Calculated properties

- AcCuSb2 [P4/nmm], (201) surface: r2SCAN+rVV10 surface energy σ 0.9 J/m²
- triclinic sodium lithium lead chloride (NaLi6Pb8Cl24) [P-1, #2], (011)-oriented surface: r2SCAN surface energy σ 0.1 J/m²